Compound	Case	Method	Remark	ΔBE(O 1s) vs. the substrate peak [eV]
hydroxylated (0001) slab of hexagonal La$_2$O$_3$ (OH coverage: 10.0 nm⁻²)	surface O atom (bonded to H and 2 La, and to Hf of the adsorbate; level with the adsorbate-free surface's top heavy atom) beside the adsorbed product of the step O-H* + O-Hf(NEtMe)3* → (O)2Hf(NEtMe)2* + HNEtMe (earlier: Hf(NEtMe)4 binds at O-H and loses NEtMe as HNEtMe), θ = 0.83 nm⁻²	PBEsol ΔSCF on r²SCAN+rVV10 geometries	its lab check passed, but had no case like this; one of several forms of this termination; the surface is metastable, as it has a lower form; the substrate's O line converged slowly; the product may have lower forms; a little less sure, as it converged slowly	2.56